Computed values

* cubic RuCs2Cl6 (No. 225), rubidium dopant on a cesium site (Rb_Cs), 1 in every 8 substituted: HSE06 calculated gap between the highest occupied and lowest unoccupied levels 1.738 eV, net μ$_{spin}$ per cell 8 μB, largest local magnetic moment (spin contribution) 1.462 μB
* perovskite LuGaO$_3$: r2SCAN volume 10.7 Å³/atom
* monoclinic Pt$_2$Pd$_8$Sn(001) slab (C2/m, No. 12), 11.9 Å film: HSE06 calculated VBM–CBM gap 0.00 eV
* SnSb4Se7 (P21/m), Al substituting for Sn, 1 in 4: r2SCAN (remark: doubtful: it includes the strain energy of another functional's geometry) energy of substitution -0.06 eV
* K2MnCl4Br2 (I4/mmm), (101) surface, 17.0 Å film: PBEsol surface energy 0.07 J m⁻²
* 3R delafossite YCuO$_2$, Hf$_{\mathrm{Cu}}$, 1 in 7: PET-OMat-S (machine-learned potential) energy of substitution -0.67 eV
* hexagonal Ni$_2$Sn$_3$ (P6$_3$/mmc, No. 194), V$_{\mathrm{Ni}}^{0}$, 30-atom cell: r2SCAN D(E) averaged from about 0.4 eV below to about 0.4 eV above E$_F$ 0.347 states/eV per atom
* GdPd2Ga2Si (Cmmm): SOGGA D(E) averaged from about 0.4 eV below to about 0.4 eV above E$_F$ 0.358 states/eV per atom, spin polarization P close to the Fermi level -20.86 %, largest local magnetic moment (spin contribution) 6.796 μB, mixing energy relative to GdPd$_2$Ga$_3$ and GdPd$_2$Si$_3$ in the P6/mmm structure -23.30 meV atom⁻¹
* rhombohedral LaTlSeTe(11-20) slab (R3m, No. 160), 6.7 Å film: rSCAN (remark: doubtful: it includes the strain energy of another functional's geometry) surface energy 0.58 J m⁻²
* Ni3PdPt4Sn4 (Cm): r2SCAN (remark: doubtful: a label or description may not fit the structure that was computed) mixing energy relative to PdPtSn and NiPtSn in the P21/m structure 33.40 meV atom⁻¹
* tetragonal V$_4$Ru$_3$Co (P4/mmm, No. 123): r2SCAN D(E) averaged from about 0.2 eV below to about 0.2 eV above E$_F$ 0.954 states/eV per atom, spin polarization P close to the Fermi level 70.61 %, largest local magnetic moment (spin contribution) 1.504 μB
* NbWSnS6 (Cm): r2SCAN+D3(BJ)-ATM D(E) averaged from about 0.2 eV below to about 0.2 eV above E$_F$ 0.345 states/eV per atom
* Sn2SSe (R3m), neutral Se vacancy, 28-atom cell, from the pure elements: PET-MAD-S 1.6 (machine-learned potential) (remark: doubtful: it includes the strain energy of another functional's geometry) E$_{form}$ 2.46 eV
* tetragonal CeAgAs$_2$(100) slab (P4/nmm, No. 129), 6.1 Å film: PBEsol net magnetization 0.11 μB/atom
* Sn5Ge2Si5 (Pm): r2SCAN (remark: doubtful) D(E) averaged from about 0.4 eV below to about 0.4 eV above E$_F$ 0.083 states/eV per atom
* tetragonal CaLaCo$_4$P$_4$(101) slab (P4/mmm, No. 123), 10.6 Å film: PBEsol net magnetization 0.00 μB/atom